DFT results

Y3ZrZn4(100) surface [P4/mmm, no. 123], top layer 4 Zn, then Y3Zr by DFT (r2SCAN) -> work function 4.2 eV
tetragonal SrZrO3 by DFT (r2SCAN) -> formation energy -3.6 eV per atom; vs experiment: SrZrO3 (Pnma): formation enthalpy = -3.6634 eV/atom (298 K)
CaFeOSe [Cmc21], (110) surface, ending in O over Fe and, on the other side, ending in CaSe over CaSe by DFT (r2SCAN) -> mean surface energy 0.64 J/m², filled surface states above valence top 0.17 eV, mean tensile surface stress averaged over directions 0.0 N/m
cubic Y2O3, (Si_Y–N_O) defect complex by hybrid DFT (HSE06) (remark: shallow levels aren't counted) -> lowest stable charge -2 e